First-principles data

With r2SCAN+rVV10, we obtain for hydroxylated rutile SnO2(110), with 4.7 terminal OH and 4.7 bridging OH per nm², after replacing 9.3 OH per nm² by Br (1.29 nm² cell) (remark: from a provisional projection; sensitive to the slab's thickness) a mean Br-Sn ICOHP (added Br bonded to 1 Sn) of -4.91 eV and a mean Br-Sn bond order ICOBI (added Br bonded to 1 Sn) of 0.73.